Simulation summary

formula	space group	case	theory	result	measured
Nb₃Se₅Cl₇	P2₁/m	r2SCAN+rVV10 optimized structure	DD-r2SCANH with spin-orbit coupling	computed Eg 2.54 eV	band gap 1.49 eV (monoclinic, 300 K)
trirutile zinc antimonate	-	-	revPBE	formation enthalpy -1.20 eV per atom	-